First-principles data

formula & symmetry & system & functional & remark & formation energy [eV per atom] & experiment \\
\hline
RuOCl2 & Immm & - & DFT (LDA) & doubtful: it includes the strain energy of another functional's geometry & -1.02 & - \\
InGa2Al3P5N & Cm & - & PET-MAD-S 1.6 (machine-learned potential) & - & -0.55 & - \\
Ag3Cu3In2 & Pmm2 & - & r2SCAN+rVV10 & doubtful: it includes the strain energy of another functional's geometry & 0.18 & - \\
HfWCo & Fmmm & - & BLYP & doubtful: it includes the strain energy of another functional's geometry & -0.10 & - \\
SnSTe & P3m1 & free-standing 2D crystal, 1 layer & PBE+D3(BJ) & - & -0.15 & - \\
W2HfSnS8 & Pmm2 & - & DFT-r2SCAN & doubtful: it includes the strain energy of another functional's geometry & -0.72 & - \\
PtSeTe & P3m1 & free-standing 2D crystal, 1 layer & PBE+D3(BJ) & - & -0.17 & - \\
ThCr2Si2-type BaRh2As2 & - & - & DFT-r2SCAN & - & -0.95 & - \\
BaSrHfSnO6 & I-4 & - & MACE-MPA-0 (machine-learned potential) & - & -2.95 & - \\
Fe2P-type barium chloride & - & - & DFT-PBEsol & - & -2.65 & BaCl2 (Pnma): formation enthalpy -862.7 kJ/mol (298 K) \\
ZrTi3S8 & Cm & - & DFT-PBEsol & - & -1.25 & - \\
ZrGeSi4N8 & F-43m & - & PET-OMAD-S (machine-learned potential) & - & -0.96 & - \\
WMoS3O & Amm2 & - & DFT-PBE & doubtful: it includes the strain energy of another functional's geometry & -0.72 & - \\
Cs2PbSnBr2Cl4 & I4/mmm & - & PET-MAD-S 1.6 (machine-learned potential) & - & -1.66 & - \\
chromium tantalate & Cmmm & - & DFT-PBE & doubtful: it includes the strain energy of another functional's geometry & -2.56 & - \\
Mg2SnZn3S3Se3 & P31m & - & r2SCAN+D3(BJ)-ATM & doubtful: it includes the strain energy of another functional's geometry & -0.92 & - \\